Computed values

orthorhombic Ni2Pd2Sn3 [Amm2]
functional: DFT-LDA
ΔH_f: -0.25 eV per atom

trigonal LaScAg2Cd2As4 [P3m1]
functional: r2SCAN meta-GGA
calculated electronic band gap: 0.71 eV